DFT results

r²SCAN predicts that SrSnN (No. 129) has a strontium 4d density of states at the Fermi energy per eV per strontium atom of 0.050, a tin 5s density of states at the Fermi energy per eV per tin atom of 0.040, a tin 5p density of states at the Fermi energy per eV per tin atom of 0.30 and a nitrogen 2p density of states at the Fermi energy per eV per nitrogen atom of 0.13.
r²SCAN predicts that Ta3Fe4Ga (No. 166) has a Ta 5d orbital occupancy per atom of 4.0, a mean energy of the filled tantalum 5d states measured from the Fermi level of -2.88 eV, a Fe 3d orbital occupancy per atom of 6.9, a mean energy of the filled iron 3d states measured from the Fermi level of -2.12 eV, a Ga 4s orbital occupancy per atom of 1.2 and a mean energy of the filled gallium 4s states measured from the Fermi level of -7.70 eV.
r²SCAN predicts that quaternary Heusler CrFeCoGa has an unscreened plasma frequency of 1.27 eV, a √⟨v_F²⟩ of 1.49 ×10⁵ m/s, a figure of merit ρ0λ of 50.3 ×10⁻¹⁶ Ω m² and a spin polarisation of the current of 14 %.
r2SCAN+rVV10 shifted to the HSE06 gap gives Ca2AcPaSb4 (No. 10) a theoretical E_onset − Eg of 0.13 eV, a photon energy at which the direct absorption coefficient reaches 10 μm⁻¹ of 1.16 eV, an α at 589 nm (direct transitions only) of 38 per μm and an ideal PCE at 0.5 μm absorber thickness (direct transitions only) of 11.8 %.
r2SCAN+U+rVV10 gives KHgMnCl5 (No. 15) a net spin moment of 0.00 μB/atom.
r²SCAN gives LaInSn6 (P4/mmm) an electric field gradient (EFG) Vzz at lanthanum nuclei of 2.68 ×10²¹ V/m², an asymmetry parameter η of the La EFG tensor of 0.00, an absolute value of eQV_zz/h at the lanthanum nucleus of 13.4 MHz, a highest ν_NQR(La) of 2.86 MHz, an electric field gradient (EFG) Vzz at indium nuclei of -2.50 ×10²¹ V/m² and an asymmetry parameter η of the In EFG tensor of 0.00.
r²SCAN gives LaZn6 (No. 62) a density of states at the Fermi level of 0.38 per eV per atom.
r²SCAN gives BaCu4F12 (No. 229) an absorption cross section per particle volume (C_abs/V) for a small sphere immersed in water, 400 to 700 nm of 26 μm²/μm³ and an absorption cross section per particle volume (C_abs/V) for a small sphere immersed in water, 700 to 1350 nm of 21 μm²/μm³.